Calculated properties

formula  system  method  remark  initial-state O 1s binding-energy shift (relative to its element's mean in the defect-free film) [eV]  initial-state O 1s binding-energy shift (relative to the same atom without the defect) [eV]
non-crystalline InGaZnO4  O atom (bonded to 1 In, 1 Ga and 1 Zn; 3.21 Å from the defect) at an O vacancy (charge 0; the missing O was bonded to 3 In; nearest metals In at 1.7 Å, In at 1.8 Å, In at 2.1 Å, Zn at 3.1 Å and In at 3.2 Å)  r2SCAN  not checked against measurements; a learned potential made the glass; with the core hole its sign may differ  -0.20  -0.20